an unsupported 8-cation-layer ZrO₂ (112) slab cleaved from the tetragonal P42/nmc phase (planes indexed using lattice constants 3.6, 3.6, 5.2 Å, after adsorption of 2 H₂O on each face of the 37 Å² cell) was studied in PBEsol on r²SCAN+rVV10 geometries (remark: not checked against measurements; it may have no barrier to the lower form; only metastable), where its energy relative to the bulk monoclinic (P21/c) phase and free H2O at 0 K equals 113.2 meV per cation.

a substrate-free Hf₀.₅Zr₀.₅O₂ film 8 cation layers thick, cut parallel to the (110) plane of the monoclinic P21/c crystal (2 H₂O adsorbed on each side of the slab per 38 Å² cell, alternating Hf and Zr cation planes) was studied in LDA on r²SCAN+rVV10 geometries (remark: not checked against measurements), where its energy relative to the bulk monoclinic (P21/c) phase and free H2O at 0 K equals 11.1 meV per cation and its energy of the crystal that it was cut from relative to the bulk monoclinic (P21/c) phase equals 0.3 meV per cation.

a free-standing (101) film of 8 cation layers cut from non-polar orthorhombic (Pbcn) HfO2 (indexed on a 4.9 × 5.7 × 5.2 Å cell, with 3 H2O taken up on each face per 41 Å² cell) was studied in one-shot HSE06 on r²SCAN+rVV10 orbitals and geometries (remark: not checked against measurements), where its energy relative to the bulk monoclinic (P21/c) phase and free H2O at 0 K equals 51.6 meV per cation and its energy of the crystal that it was cut from relative to the bulk monoclinic (P21/c) phase equals 65.4 meV per cation.